Simulation summary

Formula  Space group  Method  Formation energy [eV per atom]
BeCdSnO4  I-4  TM  -1.75